First-principles data

According to r²SCAN, CLa2MgSn (space group P4/mmm, #123) has an electrons per atom (filled shells, La 5d) of 2.1, an electrons per atom (filled shells, La 4f) of 0.2, a band centre from the Fermi level (filled shells, La 4f) of -1.26 eV, an electrons per atom (filled shells, Sn 5s) of 1.4, a band centre from the Fermi level (filled shells, Sn 5s) of -6.87 eV and an electrons per atom (filled shells, Sn 5p) of 3.2. At the r²SCAN level, Ag3AuGa4Sr2 (space group P-4m2, #115) shows a field gradient Vzz (Sr) of 0.82 ×10²¹ V/m², a field gradient's asymmetry (Sr) of 0.27, a quadrupole coupling size (Sr) of 6.07 MHz and a highest NQR line (Sr) of 1.01 MHz. According to r²SCAN, Ba2IrSi (space group P-3m1) has a mean Bader charge (Ba) of 1.16 e, a mean Bader charge (Ir) of -2.13 e and a mean Bader charge (Si) of -0.18 e. At the r²SCAN level, AuBiNi (space group F-43m, #216) shows a reflectance (450 nm) of 55 %, a reflectance (550 nm) of 66 %, a reflectance (633 nm) of 62 % and a reflectance (650 nm) of 62 %. According to r²SCAN, CuKMgS2 (space group P2/c, #13) has a hole mass (at 4° from c) of 1.1 m_e, a hole mass (along b) of 1.6 m_e and a hole mass (at 4° from the normal to the bc plane) of 5.2 m_e. At the r²SCAN level, HoMn12 (space group I-4m2, #119) shows a reflectance (450 nm) of 46 %, a reflectance (550 nm) of 46 %, a reflectance (633 nm) of 49 % and a reflectance (650 nm) of 50 %. According to r2SCAN+rVV10, C16H10Cl4O6Zn (space group P-1) has an elastic constant (C45) of 3.0 GPa, an elastic constant (C46) of -1.7 GPa and an elastic constant (C56) of 0.6 GPa. At the r²SCAN level, Cd4Li8Sr (space group I4/mmm, #139) shows a mean Bader basin volume (Li) of 4.4 Å³, a mean Bader basin volume (Sr) of 24.9 Å³ and a mean Bader basin volume (Cd) of 55.6 Å³. According to r²SCAN, H6IrMgNa (space group P-43m, #215) has a calculated band gap of 4.10 eV. At the r²SCAN level, SrNi2Ga2 (space group P4/nmm) shows a field gradient Vzz (Sr) of 0.66 ×10²¹ V/m², a field gradient's asymmetry (Sr) of 0.00, a quadrupole coupling size (Sr) of 4.88 MHz and a highest NQR line (Sr) of 0.813 MHz. According to r²SCAN, GaIn2Mg (space group P4/mmm, #123) has a bulk modulus of 49 GPa. At the r2SCAN+U level, LaMnO3 (space group Pm-3m, #221) shows a field gradient Vzz (La) of 0.00 ×10²¹ V/m², a field gradient Vzz (Mn) of 0.00 ×10²¹ V/m², a field gradient Vzz (O) of 4.57 ×10²¹ V/m², a field gradient's asymmetry (O) of 0.00, a quadrupole coupling size (O) of 2.83 MHz and a highest NQR line (O) of 0.849 MHz. According to r2SCAN+rVV10, Br8H2KU (space group P-1, #2) has a sizes of spin moments (with spin-orbit coupling, U) of 1.10 μB. According to r²SCAN, AgCa4Zn3 (space group R-3m, #166) has a formation energy of -0.24 eV per atom. According to r²SCAN, Cu4Hf3Ni2 (space group P-62m, #189) has a permittivity at 633 nm (ε1) of -0.30 and a permittivity at 633 nm (ε2) of 16. At the r2SCAN+U level, FeGe2O6Zn (space group C2/c, #15) shows a mean Bader charge (Zn) of 1.41 e, a mean Bader charge (Fe) of 1.52 e, a mean Bader charge (Ge) of 2.45 e and a mean Bader charge (O) of -1.31 e. At the r2SCAN+rVV10 level, Cl11La6Rh (space group C2/m, #12) shows a calculated band gap of 0.80 eV. At the r²SCAN level, Ca2Zn5Ge3 (space group Ibam) shows a formation energy of -0.39 eV per atom. According to r²SCAN, CaFMgO4P (space group C2/c, #15) has an elastic constant (C46) of 24.0 GPa. At the r2SCAN+rVV10 level, P6Rb4Se18Th2 (space group P-1, #2) shows an electron mass (at 5° from [1−10]) of 1.8 m_e, an electron mass (at 7° from the normal to the ab plane) of 13 m_e and an electron mass (at 8° from [110]) of 20 m_e. At the r²SCAN level, Li4Hg3Bi (space group I4/mmm) shows a volume of 19.8 Å³ per atom. According to r²SCAN, Mg2Ru5AlB2 (space group P4/mbm) has a mean Bader basin volume (Mg) of 5.2 Å³, a mean Bader basin volume (Ru) of 19.2 Å³, a mean Bader basin volume (Al) of 5.7 Å³ and a mean Bader basin volume (B) of 7.8 Å³. At the r2SCAN+rVV10 shifted to the HSE06 gap level, F8Ge2Si (space group C2/m, #12) shows an onset of direct absorption at 1 per μm of 6.37 eV, a calculated onset above band gap of 0.17 eV, an onset of direct absorption at 10 per μm of 6.91 eV, a direct absorption at 589 nm of 0.00 per μm and an efficiency of an ideal solar cell 0.5 μm thick by direct absorption of 0.0 %. At the r²SCAN level, MnNiSb6 (space group C2/m, #12) shows a calculated band gap of 0.00 eV.